Formula & Space group & Method & Result \\
\hline
rhombohedral HgSbI3 & R-3, #148 & r2SCAN+rVV10 & energy above hull 122 meV/atom; cohesive energy 1.78 eV/atom; density 5.38 g/cm³; formation energy with spin-orbit coupling -0.170 eV/atom \\
La6SeCl8 & R-3 & r2SCAN+rVV10 & permittivity at 633 nm (ε1) 2.3; permittivity at 633 nm (ε2) 8.9 \\
orthorhombic CuSrF4 & Cmc2_1, #36 & r²SCAN & electron density of states mass 12 m_e; effective density of conduction states at 300 K 1e+21 per cm³; distance to the next conduction band of its spin 0.00 eV; hole mass 20 m_e; hole density of states mass 16 m_e; effective density of valence states at 300 K 1.6e+21 per cm³ \\
monoclinic Ba2GdB2O6Cl & P2_1/m, #11 & r²SCAN & electrons per atom (filled shells, B 2p) 1.1; band centre from the valence band top (filled shells, B 2p) -4.02 eV; electrons per atom (filled shells, O 2p) 5.0; band centre from the valence band top (filled shells, O 2p) -2.37 eV; electrons per atom (filled shells, Cl 3p) 5.8; band centre from the valence band top (filled shells, Cl 3p) -2.10 eV \\
monoclinic BeBaSiO4 & Cm, #8 & r²SCAN & hole mass (along b) 1.0 m_e; hole mass (at 7° from a) 2.3 m_e; hole mass (at 7° from the normal to the ab plane) 18 m_e \\
CuInSn & C2/m & r²SCAN & field gradient Vzz (Cu) 2.22 ×10²¹ V/m²; field gradient's asymmetry (Cu) 0.91; quadrupole coupling size (Cu) 11.8 MHz; highest NQR line (Cu) 6.68 MHz; field gradient Vzz (In) -8.93 ×10²¹ V/m²; field gradient's asymmetry (In) 0.02 \\
trigonal Ga2Nb3TiC2 & P3m1, #156 & r²SCAN & bulk modulus 180 GPa \\
trigonal ReLiCsBr6 & P-31c, #163 & HSE & computed least direct gap 2.87 eV \\